[MACE-MPA-0 (machine-learned potential)] Fe2Pd8Pt (space group C2/m): formation energy from the elements = -0.09 eV per atom
[r²SCAN] BaWO4 (space group P21/m): formation energy from the elements = -2.80 eV per atom [measured: BaWO4 (I41/a): formation enthalpy -1703 kJ/mol (298 K)]
[r²SCAN] Sn2Cd2PbSeTe4 (space group Cmmm): formation energy from the elements = -0.38 eV per atom
[HSE] PtNiZn3 (space group C2/c) (remark: doubtful: it includes the strain energy of another functional's geometry): formation energy from the elements = -0.41 eV per atom
[SCAN] Pb2SnSeTe2 (space group P3m1) (remark: doubtful: it includes the strain energy of another functional's geometry): formation energy from the elements = -0.39 eV per atom
[r²SCAN] Zr2PtNi2 (space group P4/mbm): formation energy from the elements = -0.73 eV per atom
[GGA-PBEsol] Ta6WMo5 (space group Immm): formation energy from the elements = -0.18 eV per atom
[GGA-PBEsol] NiAlNO (space group P4/nmm): formation energy from the elements = -1.23 eV per atom
[DFT-LDA] SrNi2In2 (space group C2/m) (remark: doubtful: it includes the strain energy of another functional's geometry): formation energy from the elements = -0.29 eV per atom
[optB88-vdW] Ca4AuZn (space group P4/mmm) (remark: doubtful: it includes the strain energy of another functional's geometry): formation energy from the elements = -0.43 eV per atom
[GGA-PBEsol] NbV7B8 (space group C2): formation energy from the elements = -0.86 eV per atom
[optB88-vdW] Sc2CuS (space group Cmcm) (remark: doubtful: it includes the strain energy of another functional's geometry): formation energy from the elements = -1.25 eV per atom
[r²SCAN] SrMoF6 (space group Fm-3m): formation energy from the elements = -3.26 eV per atom
[r²SCAN] Ti6Fe3CoZn2 (space group I4mm) (remark: doubtful): formation energy from the elements = -0.27 eV per atom
[vdW-DF3-opt2] Sc4CP2 (space group Pbam) (remark: doubtful: it includes the strain energy of another functional's geometry): formation energy from the elements = -1.15 eV per atom
[r²SCAN] BaLa3Sr4Zn2 (space group Amm2): formation energy from the elements = -0.07 eV per atom
[HSE] Pt2Sn5 (space group R-3m) (remark: doubtful: it includes the strain energy of another functional's geometry): formation energy from the elements = -0.38 eV per atom
[optB86b-vdW] Ti4FeZn (space group P4/mmm) (remark: doubtful: it includes the strain energy of another functional's geometry): formation energy from the elements = -0.24 eV per atom
[HSE] NiSnSb (space group Pmn21) (remark: doubtful: it includes the strain energy of another functional's geometry): formation energy from the elements = -0.22 eV per atom
[mBEEF] Ag3Cu4 (space group R-3m) (remark: doubtful: it includes the strain energy of another functional's geometry): formation energy from the elements = 0.10 eV per atom
[OFR2] SnSi3CGe3 (space group Pmm2) (remark: doubtful: it includes the strain energy of another functional's geometry): formation energy from the elements = 0.24 eV per atom
[vdW-DF2] Ag4SiGeTe6 (space group Cm) (remark: doubtful: it includes the strain energy of another functional's geometry): formation energy from the elements = -0.01 eV per atom
[MACE-MPA-0 (machine-learned potential)] V3TeSe5 (space group Cm) (remark: doubtful: it includes the strain energy of another functional's geometry): formation energy from the elements = -0.64 eV per atom
[MS2] Ti3Pd2PtGe2Si (space group Amm2) (remark: doubtful: it includes the strain energy of another functional's geometry): formation energy from the elements = -0.81 eV per atom